First-principles data

Within PET-OMAD-S (machine-learned potential), Ge2SeS (space group Pmc21) (remark: doubtful: it includes the strain energy of another functional's geometry) is found to have an energy of mixing from GeSe and GeS in the Pnma structure of 5.242 meV/atom.